With DD-PBE0, we obtain for interstitial H in amorphous In2O3 (in cells of 150 atoms) (remark: a learned potential made the glass; not checked against measurements; some of its traps are shallow in r2SCAN, and may ionise in a larger cell) a standard deviation over sites of the energy as a hydroxyl beside two trapped electrons less that as a hydride (charge -1) of 0.60 eV.